Simulation summary

compound & symmetry & case & method & remark & result \\
\hline
otherwise H-passivated Si(001)-(2×1) surface & - & band of the antisymmetric deformation of SiH3 bonded to Ge (2 modes per cell) at the reacting site after the step SiH4(g) → SiH3* + H* (at the two atoms of one dimer (bare Ge and bare Ge)), 2.4 nm² supercell & r2SCAN+rVV10 & the product may have lower forms & harmonic wavenumber (intensity-weighted mean) 938 cm-1; harmonic wavenumber with D in place of H 672 cm-1 \\
β-Si$_3$N$_4$ & - & defect pair of a C-on-Si substitution and a C-on-Si substitution (C$_\text{Si}$–C$_\text{Si}$), charge +1, Cs symmetry, local vibrational mode: the 3rd highest of 5, in a phonon gap & RPBE at r2SCAN's lattice & its lab check passed, but had no case like this & harmonic wavenumber 792 cm-1 \\
beta-Ga2O3 & C2/m & interstitial C, charge 0, at a 3-fold site of O, C1 symmetry, local vibrational mode: the highest of 2, mainly a stretch of O-C & HSE06 at r2SCAN's lattice & its lab check passed, but had no case like this & harmonic wavenumber 1611 cm-1 \\
α-quartz SiO2 & P3221 & Al on Si's site next to C on Si's site, charge -1, C1 symmetry, local vibrational mode: the 4th highest of 5, in a phonon gap & DFT (r2SCAN) & its lab check passed, but had no case like this & harmonic wavenumber 936 cm-1; harmonic wavenumber (¹³C in place of ¹²C at the defect's C) 926 cm-1 \\
4H-SiC & - & defect pair of interstitial O and a B-on-C substitution (O$_\text{i}$–B$_\text{C}$), 4H polytype, charge +1, Cs symmetry, local vibrational mode: the 3rd highest of 4, mainly a stretch of Si-O, in a phonon gap & HSE06 at r2SCAN's lattice & its lab check passed, but had no case like this & harmonic wavenumber 683 cm-1 \\
AlN(10-10) with all Al on-top sites singly occupied by NH$_2$ and all N on-top sites by H & - & band of the rock of NH2 bonded to Al (3 modes per cell) at the reacting site after the step N-H* + MoO2Cl2 → N-MoO2Cl* + HCl, 0.9 nm² supercell & rev-vdW-DF2 & the product may have lower forms; less sure, as it couples to atoms that were held & harmonic wavenumber (intensity-weighted mean) 737 cm-1 \\
H-terminated Ge(110) (apart from the reaction site) & - & band of the Si-H stretch of SiH bonded to Ge (mixed with the Ge-H stretch of GeH bonded to three Ge; one mode per cell) at the reacting site after the step SiH3* → SiH* + H2(g) (at two bonded surface atoms (Ge-SiH3 and Ge-H)), 1.4 nm² supercell & r2SCAN+rVV10 & the product may have lower forms & harmonic wavenumber 2070 cm-1; anharmonic wavenumber (Morse estimate) 1991 cm-1; harmonic wavenumber with D in place of H 1480 cm-1 \\
baddeleyite-type HfO$_2$ & - & Si-on-Hf substitution (Si$_\text{Hf}$), charge -1, C1 symmetry, local vibrational mode: the highest of 2, mainly a stretch of O-Si & RPBE at r2SCAN's lattice & its lab check passed, but had no case like this & harmonic wavenumber 836 cm-1 \\
hydroxylated α-Al2O3(0001), with 15.3 bridging OH per nm² & - & loss peak (mostly the bend of OH bonded to two Al and Hf) in the infrared difference spectrum (after less before, reacting groups only, field normal to the surface, 20 cm-1 line width) of the step O-HfCl3* + H2O → O-HfCl2(OH)* + HCl (earlier: HfCl4 binds at O-H and loses Cl as HCl), 1.4 nm² cell & r2SCAN+rVV10 & such values missed their lab check in r2SCAN+rVV10; the product may have lower forms & harmonic wavenumber 1104 cm-1 \\
gaseous MoHF⁺ & - & quartet, cation of: fluorohydridomolybdenum & ωB97X-D3(BJ) & - & harmonic wavenumber (mode 1 of 3 in ascending order) 581 cm-1; harmonic wavenumber (mode 2 of 3 in ascending order) 777 cm-1; harmonic wavenumber (mode 3 of 3 in ascending order) 2034 cm-1 \\
zircon-type ZrSiO$_4$ & - & defect pair of interstitial H and a F-on-O substitution (H$_\text{i}$–F$_\text{O}$), charge -1, C1 symmetry, local vibrational mode: the highest of 4, mainly a stretch of Si-H & DFT (r2SCAN) & a nearby empty level may soften the modes too much & harmonic wavenumber 2279 cm-1; harmonic wavenumber (D in place of the defect's H) 1638 cm-1; harmonic wavenumber (³⁰Si in place of ²⁸Si at a Si 1.46 Å from the defect's H) 2277 cm-1 \\